Computed values

compound	symmetry	functional	CBM effective mass [m₀]
In$_{4}$CdZnSe$_{8}$	C2	r2SCAN	0.15